{"formula": "orthorhombic Sc₂BiSbO₈", "sg": "Cmmm", "xc": "r2SCAN+rVV10", "computed smallest direct gap [eV]": 0.925}